First-principles data

Crystal; Functional; Remark; Result
amorphous Sn71W16Mg13 oxide; r2SCAN+rVV10; a learned potential made the glass; "harmonic heat capacity (100 K) 0.157 J/(g K); harmonic heat capacity (150 K) 0.235 J/(g K); harmonic heat capacity (200 K) 0.296 J/(g K); harmonic heat capacity (250 K) 0.342 J/(g K); harmonic heat capacity (300 K) 0.377 J/(g K); harmonic heat capacity (400 K) 0.422 J/(g K)"
amorphous Ta2O5–TiO2–La2O3 (48.4 mol% Ta2O5, 41.3 mol% TiO2, 10.3 mol% La2O3); r2SCAN+rVV10; a learned potential made the glass; "harmonic heat capacity (500 K) 0.404 J/(g K); harmonic heat capacity (600 K) 0.418 J/(g K)"
amorphous Si0.75Zr0.25O0.58N0.95; r2SCAN+rVV10; a learned potential made the glass; "harmonic heat capacity (500 K) 0.759 J/(g K); harmonic heat capacity (600 K) 0.807 J/(g K)"
amorphous B52H17N21Si10 (mass density 1.729 g cm⁻³); r2SCAN+rVV10; a learned potential made the glass; "harmonic heat capacity (100 K) 0.241 J/(g K); harmonic heat capacity (150 K) 0.436 J/(g K); harmonic heat capacity (200 K) 0.640 J/(g K); harmonic heat capacity (250 K) 0.835 J/(g K); harmonic heat capacity (300 K) 1.01 J/(g K); harmonic heat capacity (400 K) 1.29 J/(g K)"
amorphous Se32Sb31As26Te11; r2SCAN+rVV10; a learned potential made the glass; "harmonic heat capacity (100 K) 0.197 J/(g K); harmonic heat capacity (150 K) 0.226 J/(g K); harmonic heat capacity (200 K) 0.239 J/(g K); harmonic heat capacity (250 K) 0.245 J/(g K); harmonic heat capacity (300 K) 0.249 J/(g K); harmonic heat capacity (400 K) 0.253 J/(g K)"
amorphous Si46Se54; r2SCAN+rVV10; a learned potential made the glass; "harmonic heat capacity (100 K) 0.232 J/(g K); harmonic heat capacity (150 K) 0.299 J/(g K); harmonic heat capacity (200 K) 0.344 J/(g K); harmonic heat capacity (250 K) 0.373 J/(g K); harmonic heat capacity (300 K) 0.392 J/(g K); harmonic heat capacity (400 K) 0.415 J/(g K)"
amorphous Al0.51Si0.49O0.82N0.62; r2SCAN+rVV10; a learned potential made the glass; "harmonic heat capacity (500 K) 0.985 J/(g K); harmonic heat capacity (600 K) 1.05 J/(g K)"
amorphous Al2O3–TiO2–ZrO2 (41.8 mol% Al2O3, 41.1 mol% TiO2, 17 mol% ZrO2); r2SCAN+rVV10; a learned potential made the glass; "harmonic heat capacity (500 K) 0.846 J/(g K); harmonic heat capacity (600 K) 0.885 J/(g K)"
amorphous SiO2–Al2O3–BaO (67 mol% SiO2, 13.6 mol% Al2O3, 19.3 mol% BaO); r2SCAN+rVV10; a learned potential made the glass; "harmonic heat capacity (100 K) 0.233 J/(g K); harmonic heat capacity (150 K) 0.347 J/(g K); harmonic heat capacity (200 K) 0.442 J/(g K); harmonic heat capacity (250 K) 0.521 J/(g K); harmonic heat capacity (300 K) 0.586 J/(g K); harmonic heat capacity (400 K) 0.683 J/(g K)"
amorphous HfO2–Sc2O3–La2O3 (65.8 mol% HfO2, 23.5 mol% Sc2O3, 10.7 mol% La2O3); r2SCAN+rVV10; a learned potential made the glass; "harmonic heat capacity (500 K) 0.403 J/(g K); harmonic heat capacity (600 K) 0.416 J/(g K)"
amorphous ZrO2–HfO2–Ta2O5 (52 mol% ZrO2, 35 mol% HfO2, 13 mol% Ta2O5); r2SCAN+rVV10; a learned potential made the glass; "harmonic heat capacity (100 K) 0.137 J/(g K); harmonic heat capacity (150 K) 0.209 J/(g K); harmonic heat capacity (200 K) 0.265 J/(g K); harmonic heat capacity (250 K) 0.307 J/(g K); harmonic heat capacity (300 K) 0.338 J/(g K); harmonic heat capacity (400 K) 0.377 J/(g K)"
amorphous Sb43Te31Ge26; r2SCAN+rVV10; a learned potential made the glass; "harmonic heat capacity (100 K) 0.179 J/(g K); harmonic heat capacity (150 K) 0.201 J/(g K); harmonic heat capacity (200 K) 0.211 J/(g K); harmonic heat capacity (250 K) 0.216 J/(g K); harmonic heat capacity (300 K) 0.219 J/(g K); harmonic heat capacity (400 K) 0.221 J/(g K)"
amorphous Bi2O3–Nb2O5–Ta2O5–TiO2 (65.4 mol% Bi2O3, 13.1 mol% Nb2O5, 8.4 mol% Ta2O5, 13.1 mol% TiO2); r2SCAN+rVV10; a learned potential made the glass; "harmonic heat capacity (100 K) 0.140 J/(g K); harmonic heat capacity (150 K) 0.189 J/(g K); harmonic heat capacity (200 K) 0.225 J/(g K); harmonic heat capacity (250 K) 0.251 J/(g K); harmonic heat capacity (300 K) 0.269 J/(g K); harmonic heat capacity (400 K) 0.292 J/(g K)"
amorphous W50N39Si11; r²SCAN; a learned potential made the glass; "harmonic heat capacity (100 K) 0.0998 J/(g K); harmonic heat capacity (150 K) 0.135 J/(g K); harmonic heat capacity (200 K) 0.161 J/(g K); harmonic heat capacity (250 K) 0.181 J/(g K); harmonic heat capacity (300 K) 0.195 J/(g K); harmonic heat capacity (400 K) 0.214 J/(g K)"
amorphous Ta2O5–Nb2O5–TiO2–Ga2O3 (26.4 mol% Ta2O5, 24 mol% Nb2O5, 40 mol% TiO2, 9.6 mol% Ga2O3); r2SCAN+rVV10; a learned potential made the glass; "harmonic heat capacity (100 K) 0.170 J/(g K); harmonic heat capacity (150 K) 0.256 J/(g K); harmonic heat capacity (200 K) 0.324 J/(g K); harmonic heat capacity (250 K) 0.375 J/(g K); harmonic heat capacity (300 K) 0.413 J/(g K); harmonic heat capacity (400 K) 0.464 J/(g K)"
amorphous Se52Te30In11Ag7; r2SCAN+rVV10; a learned potential made the glass; "harmonic heat capacity (500 K) 0.248 J/(g K); harmonic heat capacity (600 K) 0.249 J/(g K)"
amorphous Ge38Se34As28; r2SCAN+rVV10; a learned potential made the glass; "harmonic heat capacity (100 K) 0.223 J/(g K); harmonic heat capacity (150 K) 0.271 J/(g K); harmonic heat capacity (200 K) 0.294 J/(g K); harmonic heat capacity (250 K) 0.306 J/(g K); harmonic heat capacity (300 K) 0.313 J/(g K); harmonic heat capacity (400 K) 0.321 J/(g K)"
amorphous SiO2-P2O5 (molar ratio 94.2:5.8); r2SCAN+rVV10; a learned potential made the glass; "harmonic heat capacity (500 K) 0.966 J/(g K); harmonic heat capacity (600 K) 1.03 J/(g K)"
amorphous Ge5Te64Se31; r2SCAN+rVV10; a learned potential made the glass; "harmonic heat capacity (100 K) 0.184 J/(g K); harmonic heat capacity (150 K) 0.205 J/(g K); harmonic heat capacity (200 K) 0.214 J/(g K); harmonic heat capacity (250 K) 0.218 J/(g K); harmonic heat capacity (300 K) 0.221 J/(g K); harmonic heat capacity (400 K) 0.224 J/(g K)"
amorphous Hf44Ba27Si20Al9 oxide; r2SCAN+rVV10; a learned potential made the glass; "harmonic heat capacity (100 K) 0.151 J/(g K); harmonic heat capacity (150 K) 0.213 J/(g K); harmonic heat capacity (200 K) 0.262 J/(g K); harmonic heat capacity (250 K) 0.299 J/(g K); harmonic heat capacity (300 K) 0.328 J/(g K); harmonic heat capacity (400 K) 0.366 J/(g K)"
amorphous Ta2O5-Sc2O3 (molar ratio 89:11); r2SCAN+rVV10; a learned potential made the glass; "harmonic heat capacity (100 K) 0.130 J/(g K); harmonic heat capacity (150 K) 0.192 J/(g K); harmonic heat capacity (200 K) 0.240 J/(g K); harmonic heat capacity (250 K) 0.277 J/(g K); harmonic heat capacity (300 K) 0.305 J/(g K); harmonic heat capacity (400 K) 0.342 J/(g K)"
amorphous Hf62La30Ta8 oxide; r2SCAN+rVV10; a learned potential made the glass; "harmonic heat capacity (500 K) 0.331 J/(g K); harmonic heat capacity (600 K) 0.340 J/(g K)"
amorphous Sb38As20Te42; r2SCAN+rVV10; a learned potential made the glass; "harmonic heat capacity (500 K) 0.215 J/(g K); harmonic heat capacity (600 K) 0.216 J/(g K)"
amorphous La2O3-Ta2O5-HfO2 (molar ratio 80.2:8.5:11.3); r2SCAN+rVV10; a learned potential made the glass; "harmonic heat capacity (500 K) 0.357 J/(g K); harmonic heat capacity (600 K) 0.364 J/(g K)"
amorphous Al0.5Si0.5O1.55N0.13; r2SCAN+rVV10; a learned potential made the glass; "harmonic heat capacity (100 K) 0.243 J/(g K); harmonic heat capacity (150 K) 0.405 J/(g K); harmonic heat capacity (200 K) 0.545 J/(g K); harmonic heat capacity (250 K) 0.661 J/(g K); harmonic heat capacity (300 K) 0.757 J/(g K); harmonic heat capacity (400 K) 0.898 J/(g K)"
amorphous GeO2–SiO2–ZnO–TiO2 (73 mol% GeO2, 11 mol% SiO2, 10 mol% ZnO, 6 mol% TiO2); r2SCAN+rVV10; a learned potential made the glass; "harmonic heat capacity (100 K) 0.230 J/(g K); harmonic heat capacity (150 K) 0.331 J/(g K); harmonic heat capacity (200 K) 0.411 J/(g K); harmonic heat capacity (250 K) 0.474 J/(g K); harmonic heat capacity (300 K) 0.525 J/(g K); harmonic heat capacity (400 K) 0.597 J/(g K)"
amorphous Si62Mg17Y11B10 oxynitride with 20% N; r2SCAN+rVV10; a learned potential made the glass; "harmonic heat capacity (500 K) 0.898 J/(g K); harmonic heat capacity (600 K) 0.954 J/(g K)"
amorphous Ta2O5–ZrO2–TiO2 (27.4 mol% Ta2O5, 48.4 mol% ZrO2, 24.2 mol% TiO2); r2SCAN+rVV10; a learned potential made the glass; "harmonic heat capacity (500 K) 0.451 J/(g K); harmonic heat capacity (600 K) 0.467 J/(g K)"
amorphous Ge35Te35Se30; r2SCAN+rVV10; a learned potential made the glass; "harmonic heat capacity (500 K) 0.262 J/(g K); harmonic heat capacity (600 K) 0.263 J/(g K)"
amorphous HfO2–ZrO2–Sc2O3 (49.5 mol% HfO2, 40.7 mol% ZrO2, 9.9 mol% Sc2O3); r2SCAN+rVV10; a learned potential made the glass; "harmonic heat capacity (100 K) 0.140 J/(g K); harmonic heat capacity (150 K) 0.219 J/(g K); harmonic heat capacity (200 K) 0.281 J/(g K); harmonic heat capacity (250 K) 0.327 J/(g K); harmonic heat capacity (300 K) 0.360 J/(g K); harmonic heat capacity (400 K) 0.402 J/(g K)"
amorphous Si57Sr22Zr15Al6 oxide; r2SCAN+rVV10; a learned potential made the glass; "harmonic heat capacity (100 K) 0.239 J/(g K); harmonic heat capacity (150 K) 0.353 J/(g K); harmonic heat capacity (200 K) 0.445 J/(g K); harmonic heat capacity (250 K) 0.518 J/(g K); harmonic heat capacity (300 K) 0.578 J/(g K); harmonic heat capacity (400 K) 0.664 J/(g K)"
amorphous Al2O3–MgO–La2O3 (56.5 mol% Al2O3, 38.7 mol% MgO, 4.8 mol% La2O3); r2SCAN+rVV10; a learned potential made the glass; "harmonic heat capacity (500 K) 0.914 J/(g K); harmonic heat capacity (600 K) 0.958 J/(g K)"